Calculated properties

Compound, Case, Theory, Remark, Result
amorphous Al2O3 film surface with an areal OH density of 7.2/nm², "bis(acetylacetonato)dioxomolybdenum adsorbed on a full inhibitor layer of bis(dimethylamino)dimethylsilane (bound by SiMe2(NMe2)2 + H* → SiC4H12N* + C2H7N; 1.8 per nm²), less one molecule per cell,, 1.11 nm² cell", rev-vdW-DF2//r2SCAN+rVV10, not checked against measurements; crowded by its periodic images; one patch of a glass that a learned potential made; the slab has a lower form, ΔE_ads for the molecularly adsorbed state (negative = stable) -1.70 eV
clean TiN (100) facet, "MoO2Cl2 adsorbed on a full inhibitor layer of isopropanol (bound by iPrOH → C3H7O* + ½ H2; 5.0 per nm²), 1.78 nm² cell, gas at 10 Pa", transition-state theory on r2SCAN+rVV10, "not checked against measurements; its electronic state is in doubt; the adsorbed precursor is ionized, so this holds only at about one per cell; with estimated vibrations", "base-10 logarithm of the equilibrium fractional coverage of the intact adsorbate at 400 °C, without reactions -6.4"
"bare WC(0001), W termination", "reaction C4H12NSi* → CH3* + C3H9NSi* at a full inhibitor layer of (dimethylamino)trimethylsilane (bound by SiMe3(NMe2) → SiC4H12N* + CH3*; 1.1 per nm²), 0.88 nm² cell", transition-state theory on r2SCAN+rVV10, this method missed its lab check on layers' densities and losses; the products may lie far above their lowest places; with estimated vibrations, log10(k_−1/s⁻¹) for the reverse step at 250 °C 4.0
bare Cu(111), "reaction HfCp(OMe)3 → Hf(C5H5)(OMe)2* + OMe* (HfCp(OMe)3 = (cyclopentadienyl)trimethoxohafnium) at a full inhibitor layer of aniline (bound by aniline → C6H6N* + ½ H2; 5.4 per nm²), less one molecule per cell,, 1.48 nm² cell", rev-vdW-DF2//r2SCAN+rVV10, "not checked against measurements; a structure isn't fully relaxed; from a constrained structure, not a true saddle", "energy of the transition state with respect to the separated reactants 2.24 eV; transition-state energy relative to the adsorbed state 2.74 eV; increase in TS energy caused by the inhibitor, relative to the uninhibited surface, each at its best site 2.41 eV"